Simulation summary

When LuCuO3 (Pnma) is calculated with r2SCAN shifted to the HSE06 gap, the index of refraction along a at a wavelength of 589 nm is 3.46, the index of refraction for b-polarized light (589 nm) is 3.60 and the refractive index along the c axis at 589 nm is 4.25.
When the potassium europium iodide KEuI3 (Cmcm) is calculated with r2SCAN+rVV10 shifted to the HSE06 gap, the index of refraction along a at a wavelength of 589 nm is 1.89, the index of refraction for b-polarized light (589 nm) is 1.85 and the refractive index along the c axis at 589 nm is 1.86.
We ran r2SCAN+rVV10 shifted to the HSE06 gap on AgTaCl6 (R-3) and found that its n(E ⊥ c) at 589 nm is 2.30 and its refractive index along the c axis at 589 nm is 2.36.
We ran r2SCAN+rVV10 shifted to the HSE06 gap on C8H6CuN3 (P2_1/c) and found that its n(589 nm) at 5° from c is 2.15, its index of refraction for b-polarized light (589 nm) is 2.23 and its n (λ = 589 nm, E nearly ⊥ bc) is 2.28.
When C26H22Bi2Br6S4 (P-1) is calculated with r2SCAN+rVV10 shifted to the HSE06 gap, the n (λ = 589 nm, E at 48° to b) is 1.98, the n(589 nm) at 32° from c is 2.15 and the refractive index n at 33° from [100] (λ = 589 nm) is 2.93.
When Ca2MgTeO6 (C2/m) is calculated with r2SCAN shifted to the HSE06 gap, the refractive index n at 54° from [100] (λ = 589 nm) is 1.84, the index of refraction for b-polarized light (589 nm) is 1.84 and the n(589 nm) at 19° from c is 1.86.
We ran r2SCAN shifted to the HSE06 gap on NaZnHP2O7 (P-1) and found that its n (λ = 589 nm, E at 41° to b) is 1.61, its n(589 nm) at 10° from c is 1.61 and its refractive index n at 44° from [100] (λ = 589 nm) is 1.65.
When the cesium sodium calcium bromide Cs2NaCaBr5 (Cmc2_1) is calculated with r2SCAN+rVV10 shifted to the HSE06 gap, the index of refraction along a at a wavelength of 589 nm is 1.73, the index of refraction for b-polarized light (589 nm) is 1.74 and the refractive index along the c axis at 589 nm is 1.72.
We ran r2SCAN+U shifted to the HSE06 gap on Na2CoV2O4F6·2H2O (P2_1/c) and found that its n(589 nm) at 3° from c is 1.64, its n (λ = 589 nm, E nearly ⊥ bc) is 1.84 and its index of refraction for b-polarized light (589 nm) is 2.04.
When C18H22N4O8 (P-1) is calculated with r2SCAN+rVV10 shifted to the HSE06 gap, the n (λ = 589 nm, E at 26° to b) is 1.52, the refractive index n at 46° from [100] (λ = 589 nm) is 1.98 and the n(589 nm) at 45° from c is 2.21.
We ran r2SCAN+rVV10 shifted to the HSE06 gap on the rubidium cadmium titanium sulfide Rb2CdTiS4 (Pmmn) and found that its index of refraction along a at a wavelength of 589 nm is 2.24, its index of refraction for b-polarized light (589 nm) is 2.27 and its refractive index along the c axis at 589 nm is 2.22.
We ran r2SCAN shifted to the HSE06 gap + SOC on Sr5Bi2Te2S6 (P-3m1) and found that its n(E ⊥ c) at 589 nm is 3.25 and its refractive index along the c axis at 589 nm is 3.27.
When C10H11Cl2N3Pd (P-1) is calculated with r2SCAN+rVV10 shifted to the HSE06 gap, the refractive index n at 22° from [100] (λ = 589 nm) is 1.68, the n(589 nm) at 30° from c is 1.90 and the refractive index at 589 nm nearly normal to the ac plane is 1.93.
We ran r2SCAN shifted to the HSE06 gap on CaAl2GeO6 (R-3) and found that its n(E ⊥ c) at 589 nm is 1.71 and its refractive index along the c axis at 589 nm is 1.70.
When Cs2YbBrCl3 (I4mm) is calculated with r2SCAN+rVV10 shifted to the HSE06 gap, the n(E ⊥ c) at 589 nm is 1.70 and the refractive index along the c axis at 589 nm is 1.68.
We ran r2SCAN+rVV10 shifted to the HSE06 gap on TlTaH2Cl8 (P-1) and found that its n (λ = 589 nm, E at 27° to b) is 1.96, its refractive index n at 39° from [100] (λ = 589 nm) is 1.99 and its n(589 nm) at 33° from c is 2.09.
When Cs4PoS (P4/mmm) is calculated with r2SCAN shifted to the HSE06 gap + SOC, the n(E ⊥ c) at 589 nm is 2.15 and the refractive index along the c axis at 589 nm is 2.24.
When TlSbSeS (P-1) is calculated with r2SCAN+rVV10 shifted to the HSE06 gap, the refractive index n at 29° from [100] (λ = 589 nm) is 3.33, the n (λ = 589 nm, E at 17° to b) is 4.11 and the n(589 nm) at 25° from c is 4.63.
We ran r2SCAN shifted to the HSE06 gap on the calcium scandium fluoride CaScF5 (C2/c) and found that its refractive index along the c axis at 589 nm is 1.41, its index of refraction for b-polarized light (589 nm) is 1.44 and its refractive index along a* (λ = 589 nm) is 1.45.
When Y2P4O13 (C2221) is calculated with r2SCAN shifted to the HSE06 gap, the index of refraction along a at a wavelength of 589 nm is 1.59, the index of refraction for b-polarized light (589 nm) is 1.62 and the refractive index along the c axis at 589 nm is 1.63.
When CsMoH2Cl8 (P-1) is calculated with r2SCAN+U+rVV10 shifted to the HSE06 gap, the n(589 nm) at 42° from c is 2.42, the n (λ = 589 nm, E at 55° to b) is 2.51 and the refractive index n at 41° from [100] (λ = 589 nm) is 2.61.
We ran r2SCAN+rVV10 shifted to the HSE06 gap on the lithium cerium iodide LiCe2I6 (P-1) and found that its n (λ = 589 nm, E at 9° to b) is 1.84, its refractive index n at 23° from [100] (λ = 589 nm) is 2.02 and its principal refractive index at 589 nm (axis nearly normal to the ab plane) is 2.12.
When Nd2CuGe2O8 (Cm) is calculated with r2SCAN shifted to the HSE06 gap, the refractive index n at 47° from [100] (λ = 589 nm) is 1.83, the n(589 nm) at 17° from c is 1.90 and the index of refraction for b-polarized light (589 nm) is 1.93.
We ran r2SCAN shifted to the HSE06 gap on Cs2MgH4 (I4/mmm) and found that its n(E ⊥ c) at 589 nm is 1.88 and its refractive index along the c axis at 589 nm is 1.87.